Computed values

Formula & Case & Functional & Remark & Result \\
\hline
amorphous oxide of In and Ga in the atomic ratio 1:1 & O atom (bonded to 1 In and 3 Ga; 3.21 Å from the defect) at an O vacancy holding one H (charge -1; as H on metal; the missing O was bonded to 3 In and 1 Ga; nearest metals Ga at 1.7 Å, In at 2.0 Å, In at 2.4 Å, In at 2.7 Å and In at 2.9 Å) & LAK on r2SCAN geometries & such values missed their lab check; a learned potential made the glass; the structure isn't a minimum in HSE06; it may ionize in a larger cell; metals trap two of the electrons, and in HSE06 such forms are almost never as stable as charge +1 & C_Q(¹⁷O) -2.65 MHz \\
amorphous oxide of Ga and Zn in the atomic ratio 5:1 & O atom (bonded to 2 Ga and 1 Zn; 3.29 Å from the defect) at interstitial H (charge +1; as a hydroxyl; nearest metals Ga at 2.4 Å, Ga at 2.4 Å, Ga at 2.6 Å, Zn at 2.7 Å and Zn at 3.1 Å) & HSE06 on r2SCAN geometries & such values missed their lab check; a learned potential made the glass & C_Q(¹⁷O) 4.61 MHz \\
a-In–Ga–Zn–O with cation ratio In:Ga:Zn = 2:2:1 & O atom (bonded to 2 In and 1 Ga; 3.51 Å from the defect) at interstitial H (charge +1; as a hydroxyl; nearest metals In at 2.7 Å, Zn at 2.9 Å, In at 3.0 Å, Zn at 3.0 Å and In at 3.0 Å) & r2SCAN & such values missed their lab check; a learned potential made the glass; includes a lasting rearrangement of the glass & C_Q(¹⁷O) 5.00 MHz; electric field gradient asymmetry parameter 0.15 \\
amorphous oxide of In and Zn in the atomic ratio 2:1 & O atom (bonded to 2 In and 2 Zn; to 2 In and 1 Zn without the defect; 3.54 Å from the defect) at interstitial H (charge +1; as a hydroxyl; nearest metals Zn at 2.4 Å, In at 2.6 Å, In at 2.8 Å, In at 2.8 Å and In at 3.4 Å) & r2SCAN & such values missed their lab check; a learned potential made the glass; includes a lasting rearrangement of the glass & C_Q(¹⁷O) 2.55 MHz; electric field gradient asymmetry parameter 0.32 \\
a-In–Ga–Zn–O with cation ratio In:Ga:Zn = 2:1:3 & O atom (bonded to 2 In, 1 Ga and 1 Zn at 1.84 to 2.29 Å), quenched sample no. 5, free of defects & r2SCAN with semicore states & such values missed their lab check; a learned potential made the glass & C_Q(¹⁷O) -2.27 MHz \\
In₂O₃ in the amorphous phase & O atom (bonded to 4 In; 2.56 Å from the defect) at an O vacancy with one H 2.8 Å away (charge -1; as H on metal; the missing O was bonded to 4 In; the metals nearest to the vacant site are In at 1.8 Å, In at 2.1 Å, In at 2.1 Å, In at 2.6 Å and In at 3.7 Å) & r2SCAN & such values missed their lab check; a learned potential made the glass; it may ionize in a larger cell; metals trap two of the electrons, and in HSE06 such forms are almost never as stable as charge +1 & C_Q(¹⁷O) -3.28 MHz; electric field gradient asymmetry parameter 0.55 \\
amorphous In-Zn oxide (In:Zn = 5:1) & O atom (bonded to 4 In; 3.72 Å from the defect) at an O vacancy holding one H (charge +1; as H on metal; the missing O was bonded to 4 In; nearest metals In at 2.0 Å, In at 2.3 Å, In at 2.5 Å, In at 2.9 Å and Zn at 3.4 Å) & r2SCAN & such values missed their lab check; a learned potential made the glass; the sign means little, as η is near 1 & C_Q(¹⁷O) -2.76 MHz; electric field gradient asymmetry parameter 0.92 \\
amorphous oxide of In and Ga in the atomic ratio 2:1 & O atom (bonded to 3 In; 2.76 Å from the defect) (the lower in coupling of 2 such) at an O vacancy holding one H (charge +1; as H on metal; the missing O was bonded to 2 In and 1 Ga; nearest metals Ga at 1.9 Å, In at 2.1 Å, In at 2.2 Å, In at 3.4 Å and In at 3.6 Å) & r2SCAN & such values missed their lab check; a learned potential made the glass & C_Q(¹⁷O) 2.55 MHz; electric field gradient asymmetry parameter 0.43 \\
amorphous oxide of Ga and Zn in the atomic ratio 2:1 & O atom (bonded to 2 Ga and 1 Zn; 2.73 Å from the defect) at interstitial H (charge +1; as a hydroxyl; nearest metals Zn at 2.3 Å, Ga at 2.4 Å, Zn at 2.8 Å, Ga at 3.0 Å and Ga at 3.1 Å) & LAK on r2SCAN geometries & such values missed their lab check; a learned potential made the glass & C_Q(¹⁷O) 5.52 MHz \\
a-In–Ga–Zn–O with cation ratio In:Ga:Zn = 2:3:1 & O atom (bonded to 2 In and 1 Ga; 2.62 Å from the defect) at interstitial H (charge -1; as H on metal; nearest metals Ga at 1.7 Å, In at 1.9 Å, Ga at 2.8 Å, Ga at 3.0 Å and Ga at 3.0 Å) & HSE06 on r2SCAN geometries & such values missed their lab check; a learned potential made the glass; usually not the lowest form at this charge & C_Q(¹⁷O) 3.46 MHz \\
amorphous oxide of Ga and Zn in the atomic ratio 1:1 & O atom (bonded to 4 Zn; 3.37 Å from the defect) at an O vacancy holding one H (charge +1; as H on metal; the missing O was bonded to 1 Ga and 3 Zn; nearest metals Zn at 1.9 Å, Zn at 1.9 Å, Ga at 2.0 Å, Zn at 2.4 Å and Zn at 3.7 Å) & HSE06 on r2SCAN geometries & such values missed their lab check; a learned potential made the glass & C_Q(¹⁷O) -2.61 MHz \\
a-In–Ga–Zn–O with cation ratio In:Ga:Zn = 1:1:4 & O atom (bonded to 2 In and 2 Zn at 2.04 to 2.22 Å), quenched sample no. 5, free of defects & LAK on r2SCAN geometries & such values missed their lab check; a learned potential made the glass & C_Q(¹⁷O) -2.54 MHz \\
a-In–Ga–Zn–O with cation ratio In:Ga:Zn = 10:1:1 & O atom (neighbours In at 2.11 Å (which has 5 O), In at 2.20 Å (5 O), In at 2.21 Å (5 O), In at 2.30 Å (4 O); 2.7 Å from the defect) at an O vacancy (charge 0; the missing O was bonded to 4 In; nearest metals In at 1.5 Å, In at 1.9 Å, In at 2.4 Å, In at 2.6 Å and In at 3.7 Å) & r2SCAN & such values missed their lab check; a learned potential made the glass; includes a lasting rearrangement of the glass & C_Q(¹⁷O) 3.29 MHz; electric field gradient asymmetry parameter 0.57 \\
amorphous oxide of In and Ga in the atomic ratio 1:2 & O atom (bonded to 1 In and 2 Ga at 1.83 to 2.07 Å), quenched sample no. 7, free of defects & r2SCAN with semicore states & such values missed their lab check; a learned potential made the glass & C_Q(¹⁷O) 5.95 MHz \\
amorphous In-Ga-Zn oxide (In:Ga:Zn = 3:2:1) & O atom (bonded to 3 In and 1 Zn; 3.64 Å from the defect) at an O vacancy (charge +2; the missing O was bonded to 1 In, 1 Ga and 1 Zn; nearest metals Ga at 2.1 Å, Zn at 2.1 Å, In at 2.2 Å, Ga at 3.1 Å and Ga at 3.3 Å) & HSE06 on r2SCAN geometries & such values missed their lab check; a learned potential made the glass & C_Q(¹⁷O) 2.63 MHz \\
amorphous oxide of Ga and Zn in the atomic ratio 1:2 & O atom (bonded to 4 Zn; 3.63 Å from the defect) at an O vacancy (charge +2; the missing O was bonded to 1 Ga and 3 Zn; nearest metals Zn at 2.5 Å, Zn at 2.7 Å, Zn at 2.8 Å, Zn at 2.9 Å and Ga at 3.0 Å) & HSE06 on r2SCAN geometries & such values missed their lab check; a learned potential made the glass; includes a lasting rearrangement of the glass & C_Q(¹⁷O) 1.72 MHz \\